Computed values

| Compound | Space group | System | Functional | Remark | Ideal strength under uniaxial strain (first maximum of the true stress) [GPa] | Nominal tensile strain at the stress maximum [%] |
|---|---|---|---|---|---|---|
| Al3Sc | Pm-3m, No. 221 | L1_2, strain applied along the (111) plane normal, no lateral relaxation | RPBE | not checked against measurements | 13.5 | 21 |
| TaAl3 | I4/mmm, No. 139 | D0₂₂ structure, uniaxial strain normal to (100), lateral dimensions fixed | RPBE | not checked against measurements; in r2SCAN an instability sets in before the peak | 26.8 | 24 |
| GeTe | R3m, No. 160 | polar rhombohedral structure, in uniaxial strain normal to (10-10), lateral lattice held | GGA-PBEsol | not checked against measurements; the functionals may not fail in the same way; the crystal gives way abruptly | 1.24 | 1.65 |